Crystal & Symmetry & Case & experiment & Method & Remark & Result \\
\hline
Pb2TiSnO6 & Amm2 & - & - & TPSS & - & computed minimum direct energy gap 2.272 eV \\
Ti$_{2}$AgCu$_{3}$Al$_{2}$ & Pm & -4.5% biaxial strain in the (010) plane, other dimensions held & - & DFT-LDA & - & total magnetic moment per atom 0.00 μB/atom \\
MnS & R$\bar{3}$m & - & - & PBE+U & - & total magnetic moment per atom 0.00 μB/atom \\
Sc$_{3}$InN$_{4}$ & C2/m & - & - & PBE+D2 & - & computed minimum direct energy gap 1.442 eV \\
SnS$_{2}$ & I$\bar{4}$2d & - & SnS2 (P-3m1): bulk modulus = 27.9 GPa & DFT (PBEsol) & - & bulk modulus B 12 GPa \\
GeSSe & P3m1 & - & - & PBE+D3(BJ) & - & bulk modulus B 39 GPa \\
hexagonal GeSb4Te7 & P-3m1 & - & formation enthalpy = -135.32 kJ/mol (layered tetradymite-like, 298 K, silver-saturated, extrapolated from 455-505 K, EMF of galvanic cells) & rev-vdW-DF2 & - & heat of formation -0.12 eV per atom \\
TiNbRu$_{2}$ & Pmma & +1% biaxial strain in the (001) plane & - & DFT (PBE) & - & lattice parameter a 4.467 Å; b 3.110 Å; unit cell dimension c 8.883 Å; crystallographic density D$_{x}$ 9.228 g/cm^3; mean nearest-neighbour distance 2.652 Å; minimum distance from Ru to its nearest neighbors 2.618 Å \\
Co3O4 & Fd-3m & - & - & WC & doubtful: the run may have ended in a false, metastable or unconverged electronic or spin state & total magnetic moment per atom 0.43 μB/atom \\
rhombohedral ScGaSe2Te & R3m, no. 160 & - & - & DFT-LDA & doubtful: the gap is so narrow that the bands may be crossed or inverted & computed E$_{gap}$ 0.03 eV \\
BaPbZr$_{2}$O$_{6}$ & P4/mmm & - & - & DFT (PBEsol) & - & volume 14.4 Å³/atom \\
EuCo$_{2}$As$_{2}$ & I4/mmm & - & - & DFT (PBE) & - & volume 16.9 Å³/atom \\
orthorhombic GeTe & - & +2% biaxial strain in the (001) plane & - & rev-vdW-DF2 & - & computed minimum direct energy gap 0.566 eV \\
Cr3Si-type Nb$_{3}$Al & - & - & - & revTPSS & - & near-Fermi-level density of states (DOS, window half-width ≈ 0.2 eV) 1.552 states/eV per atom \\
Sn$_{3}$S$_{5}$Se & P3m1 & - & - & PET-OMAD-S+D3(BJ) (machine-learned potential) & - & heat of formation -0.55 eV per atom \\
Ge$_{3}$Si$_{2}$C$_{7}$ & Cm & +1.2% biaxial strain in the (100) plane & - & r2SCAN meta-GGA & - & computed E$_{gap}$ 0.00 eV \\
Al$_{4}$P$_{3}$As & R3m & - & - & DFT (PBEsol) & - & heat of formation -0.53 eV per atom \\
W$_{2}$Mo & P$\bar{3}$m1 & +3% biaxial strain in the (0001) plane & - & EAM (force field) & - & energy relative to the unstrained structure 44.97 meV atom⁻¹; average in-plane normal stress (+ tensile, − compressive) 14.77 GPa \\
Si$_{2}$GeN$_{4}$ & P2$_{1}$/m & -1% uniaxial strain along [010] & - & DFT (PBEsol) & - & lowest zone-center optical phonon frequency (negative if imaginary) 136.3 1/cm \\
InB$_{3}$N$_{4}$ & C2/m & on the lattice of GaB3N4 & - & optB88-vdW & - & near-Fermi-level density of states (DOS, window half-width ≈ 0.4 eV) 0.086 states/eV per atom \\
MgVPBr & P4/mmm & - & - & r2SCAN meta-GGA & - & computed E$_{gap}$ 0.00 eV \\
SnPbS$_{2}$ & R$\bar{3}$m & - & - & MACE-MPA-0 (machine-learned potential) & - & volume 26.2 Å³/atom \\
LiPtAl2 & Fm-3m & - & - & DFT-LDA & without LO-TO splitting & highest-frequency Γ mode without LO–TO splitting 444 1/cm \\
V$_{3}$Re & P4/mmm & on the lattice of Mo3Re & unstrained V3Re (A15, Pm-3n): band gap = 0 eV (a metal, no gap) & DFT-LDA & - & computed E$_{gap}$ 0.00 eV \\